{"formula": "subsurface interstitial O under the Si-terminated C49-TiSi2(021) surface", "case": "axes a < c < b, 1.2 O atoms/nm², most stable site up to 2.37 Å deep", "xc": "r2SCAN+rVV10 on rescaled rev-vdW-DF2 geometries", "remark": "the same calculation in rev-vdW-DF2 missed its lab check on pure metals; the real surface would probably be partly covered by its own adatoms; metastable, as a structure with a displaced host atom lies lower", "energy of absorption of oxygen with respect to gaseous H₂O minus H₂ (negative when exothermic) [eV]": 0.96, "energy referenced to oxygen adsorbed on the surface [eV]": 2.28}
{"formula": "interstitial nitrogen just below the niobium (110) surface", "case": "1.6 N atoms/nm², lowest-energy site 2.15–4.3 Å below the surface", "xc": "rev-vdW-DF2", "remark": "this method missed its lab check on pure metals", "N absorption energy E_abs referenced to gas-phase NH₃ − 3/2 H₂ (negative values are exothermic) [eV]": -1.82, "energy referenced to nitrogen adsorbed on the surface [eV]": 0.04}
{"formula": "interstitial B in the subsurface region of the N-terminated ε-TaN (101̄1) surface", "case": "1.2 B atoms/nm², lowest-energy site 2.15–4.3 Å below the surface", "xc": "BEEF-vdW on rescaled rev-vdW-DF2 geometries", "remark": "the same calculation in rev-vdW-DF2 missed its lab check on pure metals", "B absorption energy E_abs referenced to gas-phase BH₃ − 3/2 H₂ (negative values are exothermic) [eV]": 3.19, "energy referenced to boron adsorbed on the surface [eV]": 3.35}
{"formula": "subsurface interstitial P under the Co/Si-terminated CoSi2(110) surface", "case": "1.2 P atoms/nm², most stable site up to 2.15 Å deep", "xc": "rev-vdW-DF2", "remark": "this method missed its lab check on pure metals", "P absorption energy E_abs referenced to gas-phase PH₃ − 3/2 H₂ (negative values are exothermic) [eV]": 2.33, "energy referenced to phosphorus adsorbed on the surface [eV]": 3.32}
{"formula": "subsurface B_i in WSi₂(112) (tetragonal, Si termination)", "case": "areal boron concentration 1.2 nm⁻², lowest-energy configuration with the atom in the first 2.15 Å below the surface", "xc": "BEEF-vdW on rescaled rev-vdW-DF2 geometries", "remark": "the same calculation in rev-vdW-DF2 missed its lab check on pure metals", "B absorption energy E_abs referenced to gas-phase BH₃ − 3/2 H₂ (negative values are exothermic) [eV]": -0.32}
{"formula": "N absorbed interstitially just beneath the NiSi(010) surface with Ni/Si termination", "case": "b<a<c axes, N at 1.7 atoms per nm², lowest-energy site in the 0–2.15 Å depth range", "xc": "BEEF-vdW on rescaled rev-vdW-DF2 geometries", "remark": "the same calculation in rev-vdW-DF2 missed its lab check on pure metals; a host atom moved far off its site; metastable, as a structure with a displaced host atom lies lower", "N absorption energy E_abs referenced to gas-phase NH₃ − 3/2 H₂ (negative values are exothermic) [eV]": 1.96, "energy referenced to nitrogen adsorbed on the surface [eV]": 2.04}
{"formula": "subsurface interstitial C under the W(100) surface", "case": "1.2 C atoms/nm², most stable site 2.15 to 4.3 Å deep", "xc": "rev-vdW-DF2", "remark": "this method missed its lab check on pure metals", "energy of absorption of carbon with respect to gaseous CH₄ minus 2 H₂ (negative when exothermic) [eV]": 2.62, "energy referenced to carbon adsorbed on the surface [eV]": 2.93}
{"formula": "P absorbed interstitially just beneath the Ti₅Si₃(0001) surface with Si/Ti termination", "case": "areal phosphorus concentration 2.1 nm⁻², lowest-energy configuration with the atom in the first 2.15 Å below the surface", "xc": "r2SCAN+rVV10 on rescaled rev-vdW-DF2 geometries", "remark": "the same calculation in rev-vdW-DF2 missed its lab check on pure metals; the slab may have a lower magnetic state", "P absorption energy E_abs referenced to gas-phase PH₃ − 3/2 H₂ (negative values are exothermic) [eV]": -2.54, "energy referenced to phosphorus adsorbed on the surface [eV]": -0.50}
{"formula": "subsurface interstitial B under the Mo(111) surface", "case": "1.9 B atoms/nm², most stable site up to 2.15 Å deep", "xc": "r2SCAN+rVV10 on rescaled rev-vdW-DF2 geometries", "remark": "the same calculation in rev-vdW-DF2 missed its lab check on pure metals; a host atom moved far off its site", "B absorption energy E_abs referenced to gas-phase BH₃ − 3/2 H₂ (negative values are exothermic) [eV]": -0.17, "energy referenced to boron adsorbed on the surface [eV]": 1.05}
{"formula": "C absorbed interstitially just under the Al-terminated Al₃Ti(110) surface", "case": "areal carbon concentration 1.4 nm⁻², lowest-energy configuration with the atom in the first 2.15 Å below the surface", "xc": "rev-vdW-DF2", "remark": "this method missed its lab check on pure metals", "energy of absorption of carbon with respect to gaseous CH₄ minus 2 H₂ (negative when exothermic) [eV]": 1.07, "energy referenced to carbon adsorbed on the surface [eV]": -1.10}
{"formula": "interstitial chlorine just below the rhodium (110) surface", "case": "1.6 Cl atoms/nm², lowest-energy site 2.15–4.3 Å below the surface", "xc": "r2SCAN+rVV10 on rescaled rev-vdW-DF2 geometries", "remark": "the same calculation in rev-vdW-DF2 missed its lab check on pure metals; metastable, as a structure with a displaced host atom lies over 1 eV lower", "energy of absorption per Cl atom from HCl gas, releasing ½ H₂ gas (negative for exothermic uptake) [eV]": 6.31, "energy referenced to chlorine adsorbed on the surface [eV]": 7.84}
{"formula": "F in a subsurface interstice of ferromagnetic Co(0001)", "case": "areal fluorine concentration 2.1 nm⁻², lowest-energy configuration with the atom in the first 2.15 Å below the surface", "xc": "r2SCAN+rVV10 on rescaled rev-vdW-DF2 geometries", "remark": "the same calculation in rev-vdW-DF2 missed its lab check on pure metals", "energy of absorption per F atom from HF gas, releasing ½ H₂ gas (negative for exothermic uptake) [eV]": 3.30, "energy referenced to fluorine adsorbed on the surface [eV]": 4.21}
{"formula": "O absorbed interstitially just beneath the RhAl(110) surface with Al/Rh termination", "case": "areal oxygen concentration 1.3 nm⁻², lowest-energy configuration with the atom in the first 2.15 Å below the surface", "xc": "BEEF-vdW on rescaled rev-vdW-DF2 geometries", "remark": "the same calculation in rev-vdW-DF2 missed its lab check on pure metals", "energy of absorption of oxygen with respect to gaseous H₂O minus H₂ (negative when exothermic) [eV]": 2.69, "energy referenced to oxygen adsorbed on the surface [eV]": 3.28}
{"formula": "subsurface interstitial H under the Ru(0001) surface", "case": "1.7 H atoms/nm², most stable site 2.15 to 4.3 Å deep", "xc": "BEEF-vdW on rescaled rev-vdW-DF2 geometries", "absorption energy of H relative to ½ H₂(g) (negative = exothermic) [eV]": 0.53}
{"formula": "δ-Ni₂Si(100), Ni termination, with B in a subsurface interstitial site", "case": "a, b, c labelled so that b < a < c, 1.9 B atoms per square nanometre, most stable site 2.15 to 4.3 Å beneath the surface", "xc": "r2SCAN+rVV10 on rescaled rev-vdW-DF2 geometries", "remark": "the same calculation in rev-vdW-DF2 missed its lab check on pure metals; the clean slab may be magnetic; a host atom moved far off its site; metastable, as a structure with a displaced host atom lies lower", "B absorption energy E_abs referenced to gas-phase BH₃ − 3/2 H₂ (negative values are exothermic) [eV]": 0.71}
{"formula": "subsurface interstitial Cl under the Si-terminated hexagonal MoSi₂(101̄1) surface", "case": "1.4 Cl atoms/nm², lowest-energy site 2.15–4.3 Å below the surface", "xc": "r2SCAN+rVV10 on rescaled rev-vdW-DF2 geometries", "remark": "the same calculation in rev-vdW-DF2 missed its lab check on pure metals; metastable, as a structure with a displaced host atom lies over 1 eV lower", "energy of absorption per Cl atom from HCl gas, releasing ½ H₂ gas (negative for exothermic uptake) [eV]": 8.34, "energy referenced to chlorine adsorbed on the surface [eV]": 9.72}
{"formula": "P absorbed interstitially just under the Si-terminated IrSi(011) surface", "case": "a, b, c labelled so that b < a < c, 1.3 P atoms per square nanometre, most stable site 2.15 to 4.3 Å beneath the surface", "xc": "rev-vdW-DF2", "remark": "this method missed its lab check on pure metals; a whole plane shifted sideways, so it may depend on the slab's size", "P absorption energy E_abs referenced to gas-phase PH₃ − 3/2 H₂ (negative values are exothermic) [eV]": 1.81, "energy referenced to phosphorus adsorbed on the surface [eV]": 2.81}